Computed values

tetragonal O3SrTi, nearest-neighbor Al_Ti–V_O pair, charge +2, spin 1/2, on the O site with 4 Sr and 2 Ti at a mean 2.49 Å, about C1 symmetry, nucleus: Sr with 12 O at 2.65 to 2.91 Å, 2.79 Å from the atom with the most spin by HSE06 (remark: some of the distortion may be the host's own) => ⁸⁷Sr QCC (eQV_zz/h) -13.4 MHz, electric field gradient asymmetry parameter 0.72, local spin population from Voronoi analysis -0.005 electrons, site-projected net spin of s character (PAW sphere) -0.003 electrons, d contribution to the site's PAW-sphere spin magnetisation -0.003 electrons